Crystal; Space group; Method; Result; measured
MnCl₂·H₂O; Pnma; r²SCAN+rVV10; "density ρ 2.59 g/cc; energy above the lowest-energy combination of other phases -6 meV per atom; cohesive energy Ec 3.66 eV/atom"; -
CrAs₂O₇; C2/c; r²SCAN+U; "density ρ 4.08 g/cc; energy above the lowest-energy combination of other phases 46 meV per atom"; -
WSbO₅F; Imma; r2SCAN; "density ρ 4.85 g/cc; cohesive energy Ec 5.09 eV/atom"; -
C2/c clinoferrosilite (ferrous metasilicate); -; r²SCAN+U; density ρ 4.07 g/cc; FeSiO3 (ferrosilite, orthorhombic, Pbca): density = 3.96 g/cm³